Calculated properties

At the PBEsol level, the polar Pca2₁ phase of HfO2 with 3.12 cat.% Mg and compensating vacancies on 1.56% of O sites (biaxially strained (+2%) (111) film, one Hf31MgO63 special quasi-random supercell, monodomain state, direction 1 the long axis and direction 3 the polar axis, with P measured from fluorite) (remark: not checked against measurements) shows a piezoelectric coefficient e33 of -1.20 C/m², a piezoelectric coefficient e31 of -2.22 C/m², a piezoelectric coefficient e32 of -1.55 C/m², a piezoelectric coefficient e15 of -0.38 C/m² and a piezoelectric coefficient e24 of 0.65 C/m².